Computed values

Q: What does r²SCAN+D3(BJ) give for BiSbTe<sub>3</sub> (P2/m) (at p = 1 GPa)?
A: The calculated E<sub>g</sub> is 0.4 eV.

Task: estimate the DFT (r2SCAN) result for NbVN2 (P-6).
Answer: calculated E<sub>g</sub> 0.0 eV

Task: estimate the hybrid DFT (HSE06) result for La<sub>2</sub>ZnO<sub>4</sub> (I4/mmm) (remark: without LO-TO splitting).
Answer: top zone-centre optical mode 497 cm^-1

Q: What does BEEF-vdW give for LiSe<sub>5</sub>S<sub>3</sub> (P1)?
A: The enthalpy of mixing ΔH<sub>mix</sub> from the C2/m end members LiSe<sub>8</sub> and LiS<sub>8</sub> is 15.05 meV atom⁻¹.